DFT results

CrNi2Al [P4_2/mmc] / SevenNet-0 (machine-learned potential) / formation energy -0.19 eV per atom